Simulation summary

Formula & Space group & Case & Functional & Remark & Result \\
\hline
Cu substituting for Ni at the (111) twin boundary in MnP-type NiSi & - & 2.63 solute atoms per nm² & PBEsol + Landauer transport & the same calculation in r2SCAN missed its lab check on pure metals' clean boundaries; may not be converged & change in specific resistance relative to the clean grain boundary -0.090 fΩ m²; AR 1.38 fΩ m²; mean reflection coefficient for electrons 46.2 %; Landauer conductance per unit area 0.3339 ×10¹⁵ S/m² \\
porous OSG (SiCOH) with CH3/Si = 2/3 (Si27C18O45H54 cell) & - & reaction Si-CH3 + H2S → Si-SH + CH4 of one molecule with one Si-CH3 bond, for one 1.84 Å Si–C bond selected for low transition-state energy, attacked Si coordinated by 3 O and 1 C, leaving C by 3 H and 1 Si, at 111°, 111° and 112° to the breaking bond & transition-state theory on r2SCAN+rVV10 & not checked against measurements; the glass is a bond-switching model; no tunnelling or back reaction & log10 prefactor (s⁻¹, incl. ZPE term, 900 °C) 11.1 \\
boron phosphide & F-43m & substitutional Ga on the P site at the P-core 30° Shockley partial, Burgers vector 1/6⟨112⟩, line along ⟨110⟩, glide plane (111), core structure: glide set, with its core atoms paired along the line, one defect per 12.8 Å of line & dielectric-dependent r2SCAN hybrid on r2SCAN geometries & the same calculation in r2SCAN missed its lab check in Si; includes the potential of a charged line, which depends on the cell & dislocation binding energy with the Fermi level at the middle of the band gap, positive if attractive, defect charge -1 in the bulk and -2 at the dislocation core 1.64 eV \\
the reaction Ru(C6H6)(chd)* → Ru(cyclo[CCHCHCHCHCH])(chd)* + H* on Ru(0001) precovered with 7.5 CO per nm² & - & 1.59 nm² cell, chd: 1,3-cyclohexadiene & harmonic transition-state theory on optB88-vdW//rev-vdW-DF2 & the same calculation in rev-vdW-DF2 missed its lab check on clean surfaces' barriers; an adsorbate's ring lies on the surface, and has nearly left its metal & log10 of the reverse rate coefficient in s⁻¹ per surface site at 300 °C, for unit coverages of the reacting species -6.9 \\
fluorinated wurtzite ZnO(10-10), with 11.9 F per nm² & - & surface Zn atom (bonded to 2 F and O, and to O of the adsorbate; 0.2 Å below the adsorbate-free surface's top heavy atom) beside intact adsorbed iPrOH, coverage 0.75 per nm² & r2SCAN ΔSCF on r2SCAN+rVV10 geometries & its lab check passed, but had no case like this; the surface is metastable, as it has a lower form; its calibration, in a metal, may not carry over; a bond of the surface opens & Zn 2p3/2 binding energy (referenced to the vacuum level of the adsorbate-free surface, calibrated to one measured line) 1028.72 eV \\
amorphous In-Ga-Zn oxide (In:Ga:Zn = 1:4:1) & - & O vacancy with one H 3.7 Å away (charge 0; as H on metal; the missing O was bonded to 3 Ga; the metals nearest to the vacant site are Ga at 1.5 Å, Zn at 2.1 Å, Ga at 2.6 Å, Ga at 3.1 Å and In at 4.0 Å) & LAK on r2SCAN geometries & not checked against measurements; a learned potential made the glass; this form is never the stable one in HSE06 & standard deviation of the full EPR spectrum due to In, Ga and H hyperfine splittings 49.9 mT; second-moment width √M2 of the full In, Ga and H ESR hyperfine envelope omitting the nucleus with the largest share of M2 5.7 mT; spin participation ratio (as a fraction of a cell of about 170 atoms) 0.039 \\
(101)-oriented alpha-cristobalite SiO2 with 4.9 Q3 Si-OH surface sites per nm² & - & band of the antisymmetric C-H stretch of CH3 bonded to N (the higher in wavenumber of 2 such; 5 modes per cell) at the reacting site after the step O-H* + Mo(NMe2)4 → O-Mo(NMe2)3* + HNMe2, 1.6 nm² supercell & GGA-PBEsol & the product may have lower forms & mean bond length ⟨r⟩ of the stretching bonds 1.102 Å \\
gas-phase protolysis SiH(N(CH3)2)3 + HCOOH → Si(N(CH3)2)3(OCHO) + H2 & - & - & transition-state theory with Eckart tunneling on r2SCAN-D4//ωB97X-D3(BJ) & the same calculation in ωB97M-V missed its lab check on rates & log10 k_HPL at 100 °C (k in cm³/molecule/s) -28.7; log10 k_HPL at 200 °C (k in cm³/molecule/s) -25.9; log10 k_HPL at 300 °C (k in cm³/molecule/s) -24.1; log10 k_HPL at 400 °C (k in cm³/molecule/s) -22.8 \\
Al7 In1 N8 & Cm & B(N) defect, alloy with ordered site occupancy, 2a crystallographic site with 4 adjacent aluminum atoms, 1.94 Å away on average & r²SCAN & - & Bader charge of the B atom in charge state +6 2.25 e \\
Mg,Nb-codoped polar orthorhombic ZrO2 (Pca2₁) with 3.12% Mg and 6.25% Nb on the cation sites & - & no applied stress, Zr29Nb2MgO64 quasirandom supercell (one configuration), homogeneous reversal via polar-spacer layer interchange & r²SCAN & not checked against measurements; another path to the same state is lower & barrier height for polarization switching 62.6 meV per formula unit \\
rutile TiO2 & P42/mnm & Cr on Ti's site, net spin 1 μB at charge +1 and 2 μB at charge 0 & HISS & depends on the cell's size; such barriers missed their lab check, and real ones can be far lower & classical electron-capture energy barrier from the crossing of the configuration-coordinate curves, initial charge +1 0.99 eV; Marcus-theory energy barrier to electron capture, initial charge +1 1.05 eV \\
amorphous oxide with a metal composition of In:Ga:Zn = 10:1:1 & - & O atom (bonded to 2 In and 1 Ga; to 3 In and 1 Ga without the defect; 1.68 Å from the defect) at interstitial H (charge -1; as a hydroxyl; nearest metals In at 2.4 Å, In at 2.5 Å, In at 2.7 Å, In at 2.9 Å and Ga at 3.2 Å) & r²SCAN & not checked against measurements; a learned potential made the glass; it may ionize in a larger cell; metals trap two of the electrons, and in HSE06 such forms are almost never as stable as charge +1; includes a lasting rearrangement of the glass; without the cell's charged background, about 0.2 eV higher per unit of positive charge; with the core hole its sign may differ & O 1s XPS binding energy shift (initial-state approximation) referenced to the mean of all O sites in the defect-free film -0.11 eV; O 1s BE shift (initial state only, same atom, defective minus pristine) -0.05 eV \\